First-principles data

At the the RPA on a second structure type (on r2SCAN's orbitals) level, zinc-blende LiI (type: rock salt) shows a ΔE_RPA (rock salt − this phase) of 11 meV/atom.
According to the RPA on a second structure type (on r2SCAN's orbitals), zinc-blende AgI (type: rock salt) has a ΔE_RPA (rock salt − this phase) of 21 meV/atom.
According to the RPA on a second structure type (on r2SCAN's orbitals), MgPo (space group F-43m, cubic) (type: rock salt) has a ΔE_RPA (rock salt − this phase) of 45 meV/atom.
According to the RPA on a second structure type (on r2SCAN's orbitals), LiAt (space group P6_3mc, hexagonal) has a ΔE_RPA (rock salt − this phase) of 1 meV/atom and an abs(ΔE_RPA) relative to the B1 phase of 1 meV/atom.